Computed values

| compound | case | method | remark | permittivity between fields of ±1 MV/cm (along c) | polarization induced by 1 MV/cm (along c, in the stiffer sense) [μC/cm²] | energy density stored at 1 MV/cm (along c, in the stiffer sense) [J/cm³] | polarization induced by 1 MV/cm (along c, in the softer sense) [μC/cm²] | energy density stored at 1 MV/cm (along c, in the softer sense) [J/cm³] |
|---|---|---|---|---|---|---|---|---|
| perovskite BaZrO3 with 1 C for Zr in 8 formula units | stress-free, space group R3m, pseudocubic axes a ≤ b ≤ c, single domain at 0 K and fixed strain | r2SCAN+rVV10 with PBEsol's Born charges and ε∞ | not checked against measurements; the cell is polar, so this may be a frozen ferroelectric's response; its symmetry isn't settled | 45.4 | 3.75 | 1.68 | 4.12 | 1.97 |